Computed values

Crystal  Symmetry  System  Functional  Remark  Result
WP2  Cmc21  (100) surface, 7.9 Å film  HISS  -  DOS within ~0.2 eV of EF 0.435 states/eV per atom
La₂Ru₂CGe₂  C2/m, monoclinic  P replacing C, 1 in 4  r2SCAN  -  ΔE_sub -1.2 eV
stannite Cu₂CdSnTe₄  -  N replacing Te, 1 in 16  r2SCAN  -  theoretical energy of the lowest unoccupied state relative to the highest occupied state 0.000 eV
YRhPO  P4/nmm, tetragonal  (100) facet, 11.7 Å film  r2SCAN  -  surface formation energy 1.2 J m⁻²
BaSrIn₄P₄  P2/m, monoclinic  -  PBEsol  -  formation enthalpy -0.6 eV atom⁻¹
CaAg2S2  P-3m1  (11-20) surface, 10.3 Å film  HISS  -  EA 3.2 eV
CaPdGa₂Ge  I4mm, tetragonal  (100) facet, 4.1 Å film  r²SCAN+SOC  doubtful: it includes the strain energy of another functional's geometry  surface formation energy 1.0 J m⁻²
CrGa₂Sb₂  Ibam, orthorhombic  (010) facet, 17.5 Å film  LDA  -  magnetic moment per atom 0.4 μB per atom